Ru(CH3CH)Cp(CO)2 adsorbed on Ru(0001)
functional: rev-vdW-DF2
remark: some starts fell apart, so it may be short-lived
nearest-neighbour distance from adsorbate Ru to surface Ru: 2.73 Å
nearest surface Ru distance from adsorbate C: 2.05 Å
nearest surface Ru distance from adsorbate H: 1.88 Å
nearest surface Ru distance from adsorbate O: 2.13 Å
r_max(Ru–C), adsorbate-internal bonds: 2.29 Å
maximum C-C bond length within the adsorbate: 1.52 Å